Crystal	Symmetry	Theory	Remark	Result
RbPt2IrSe6	P63/mcm	r²SCAN+rVV10	-	mean surface energy of the equilibrium morphology 0.46 J/m^2; proportion of the equilibrium particle surface occupied by the dominant facet type 55 %; Wulff shape flatness 2.82; elongation of the equilibrium crystal habit 1; Wulff shape sphericity Ψ 0.77; formation energy ΔE_f for a 5 nm crystallite -0.463 eV/atom
NaCa7Cu6O12Cl4	Amm2	r²SCAN+rVV10	-	mean surface energy of the equilibrium morphology 0.54 J/m^2; proportion of the equilibrium particle surface occupied by the dominant facet type 69 %; Wulff shape flatness 4.59; elongation of the equilibrium crystal habit 1.02; Wulff shape sphericity Ψ 0.64; formation energy ΔE_f for a 5 nm crystallite -2.022 eV/atom
KVO3·H2O	P212121	r2SCAN meta-GGA	-	mean surface energy of the equilibrium morphology 0.34 J/m^2; proportion of the equilibrium particle surface occupied by the dominant facet type 33 %; Wulff shape flatness 1.08; elongation of the equilibrium crystal habit 1.05; Wulff shape sphericity Ψ 0.93; formation energy ΔE_f for a 5 nm crystallite -1.934 eV/atom
Cs3Bi2Ta3O12	C2/m	r²SCAN+rVV10	-	mean surface energy of the equilibrium morphology 0.28 J/m^2; proportion of the equilibrium particle surface occupied by the dominant facet type 69 %; Wulff shape flatness 3.94; elongation of the equilibrium crystal habit 1.2; Wulff shape sphericity Ψ 0.63; formation energy ΔE_f for a 5 nm crystallite -2.384 eV/atom
Cu4Al4PSe6I	F-43m	r²SCAN+rVV10	-	mean surface energy of the equilibrium morphology 0.61 J/m^2; proportion of the equilibrium particle surface occupied by the dominant facet type 91 %; Wulff shape flatness 1; elongation of the equilibrium crystal habit 1; Wulff shape sphericity Ψ 0.93; formation energy ΔE_f for a 5 nm crystallite -0.533 eV/atom
La5AuTe4	C2/m	r²SCAN+rVV10	-	mean surface energy of the equilibrium morphology 0.63 J/m^2; proportion of the equilibrium particle surface occupied by the dominant facet type 62 %; Wulff shape flatness 1.13; elongation of the equilibrium crystal habit 1.04; formation energy ΔE_f for a 5 nm crystallite -1.439 eV/atom
RbBa4O4	I4/m	r2SCAN meta-GGA	with most of the surface rearranged	mean surface energy of the equilibrium morphology 0.27 J/m^2; Wulff shape flatness 1; elongation of the equilibrium crystal habit 1.04; Wulff shape sphericity Ψ 0.87; formation energy ΔE_f for a 5 nm crystallite -2.285 eV/atom
Sr4HfO6	R-3c	r2SCAN meta-GGA	-	mean surface energy of the equilibrium morphology 0.98 J/m^2; proportion of the equilibrium particle surface occupied by the dominant facet type 44 %; Wulff shape flatness 1; elongation of the equilibrium crystal habit 1.4; Wulff shape sphericity Ψ 0.94; formation energy ΔE_f for a 5 nm crystallite -3.093 eV/atom
KAlTe2	I4/mcm	r²SCAN+rVV10	-	mean surface energy of the equilibrium morphology 0.35 J/m^2; proportion of the equilibrium particle surface occupied by the dominant facet type 35 %; Wulff shape flatness 1; elongation of the equilibrium crystal habit 1.76; Wulff shape sphericity Ψ 0.92; formation energy ΔE_f for a 5 nm crystallite -0.862 eV/atom
SrRh3O6	P21/m	r2SCAN meta-GGA	-	mean surface energy of the equilibrium morphology 0.98 J/m^2; proportion of the equilibrium particle surface occupied by the dominant facet type 48 %; Wulff shape flatness 1.95; elongation of the equilibrium crystal habit 1.03; formation energy ΔE_f for a 5 nm crystallite -1.261 eV/atom
Sc5Hg2B8	P-3m1	r2SCAN meta-GGA	-	mean surface energy of the equilibrium morphology 1.34 J/m^2; proportion of the equilibrium particle surface occupied by the dominant facet type 55 %; Wulff shape flatness 2.58; elongation of the equilibrium crystal habit 1; Wulff shape sphericity Ψ 0.79; formation energy ΔE_f for a 5 nm crystallite -0.608 eV/atom
Zr5Si6Se4	P4/n	r2SCAN meta-GGA	-	mean surface energy of the equilibrium morphology 0.57 J/m^2; proportion of the equilibrium particle surface occupied by the dominant facet type 68 %; Wulff shape flatness 4.51; elongation of the equilibrium crystal habit 1; Wulff shape sphericity Ψ 0.65; formation energy ΔE_f for a 5 nm crystallite -0.893 eV/atom